Calculated properties

According to PBE0-D3(BJ), the gas-phase reaction Al(EtCp)(CH3)2 → AlH(CH3)2 + cyclo[C(CHCH3)CHCHCHCH] (remark: a bond opens before this saddle, over an unknown barrier) has a magnitude of the transition state's imaginary frequency of 450 cm-1, a C-H distance in the transition state (breaking bond) of 1.879 Å, a Al-C distance in the transition state (breaking bond) of 2.30 Å and a Al-H distance in the transition state (forming bond) of 1.655 Å.